According to r2SCAN+rVV10, tetragonal MgBeTe₂ (I4̄2d, no. 122) has a dω_max/dP of 12.6 cm-1/GPa, a Gruneisen parameter of the highest phonon mode of 1.34, a lowest mode gamma of vibrations at 50 cm-1 or higher of -1.1 and a B of 48 GPa. At the r²SCAN level, palmierite-type barium orthovanadate shows a dω_max/dP of 4.1 cm-1/GPa, a Gruneisen parameter of the highest phonon mode of 0.37, a lowest mode gamma of vibrations at 50 cm-1 or higher of 0.19 and a B of 78 GPa. At the r²SCAN level, hexagonal SnNbS₂ (P6₃/mmc, no. 194) shows a dω_max/dP of 4.7 cm-1/GPa, a Gruneisen parameter of the highest phonon mode of 0.87, a lowest mode gamma of vibrations at 50 cm-1 or higher of 0.65 and a B of 78 GPa. At the r²SCAN level, LaFeSi2 (Cmcm) (remark: In frozen waves, with the same functional and other k-points, the mode nearest to the one at 158 cm⁻¹ lies at 147, so that frequency is doubtful) shows a dω_max/dP of 6.6 cm-1/GPa, a Gruneisen parameter of the highest phonon mode of 1.65, a lowest mode gamma of vibrations at 50 cm-1 or higher of 1.26 and a B of 96 GPa. According to r2SCAN+U, trigonal AgNiIrF₆ (P3̄1c, no. 163) has a dω_max/dP of 4.9 cm-1/GPa, a Gruneisen parameter of the highest phonon mode of 0.47, a lowest mode gamma of vibrations at 50 cm-1 or higher of -1.3 and a B of 51 GPa. At the r²SCAN level, AuAsO4 (C2/c) shows a dω_max/dP of 3.4 cm-1/GPa, a Gruneisen parameter of the highest phonon mode of 0.08, a lowest mode gamma of vibrations at 50 cm-1 or higher of -0.9 and a B of 21 GPa. At the r2SCAN+rVV10 level, LaO (Fddd) shows a dω_max/dP of 7.6 cm-1/GPa, a Gruneisen parameter of the highest phonon mode of 0.81, a lowest mode gamma of vibrations at 50 cm-1 or higher of -0.4 and a B of 53 GPa. At the r2SCAN+U level, monoclinic Bi₃FeO₇ (P2₁, no. 4) shows a dω_max/dP of 5.5 cm-1/GPa, a Gruneisen parameter of the highest phonon mode of 0.88, a lowest mode gamma of vibrations at 50 cm-1 or higher of -2.8 and a B of 101 GPa.